compound; space group; method; remark; ΔE_f [eV/atom]; experiment
NiPd3InBi; P3m1; DFT-LDA; doubtful: it includes the strain energy of another functional's geometry; -0.13; -
MoNb2Al; Fm-3m, No. 225; PET-OMat-S (machine-learned potential); -; -0.08; -
Ti3WAl2; P4/mmm; GGA-PBEsol; -; -0.31; -
Sn4MoC5; P3m1, No. 156; GGA-PBEsol; -; 0.81; -
ordered Sc0.5Al0.5N; Cm, No. 8; DFT-LDA; doubtful: it includes the strain energy of another functional's geometry; -1.84; -
WZr3Se8; R-3m, No. 166; r²SCAN+rVV10; -; -1.19; -
MoCo5Si4; P4/mmm; r²SCAN; doubtful; -0.32; -
C18H10Cl2Sb2O4; P2_1/c, No. 14; r²SCAN+D3(BJ); -; -0.14; -
SrAg2S2; I41/amd; GGA-PBEsol; -; -0.90; -
Cu2O; P42/mnm; HSE; doubtful: it includes the strain energy of another functional's geometry; -0.25; Cu2O (cuprite, Pn-3m): formation enthalpy = -40.3 kcal/mol, or -0.583 eV/atom (298 K)
InAuCoSb; P2/m, No. 10; DFT-LDA; doubtful: it includes the strain energy of another functional's geometry; 0.04; -
ordered Ga0.875Al0.125Te0.125Se0.875; P3m1, No. 156; rev-vdW-DF2; -; -0.54; -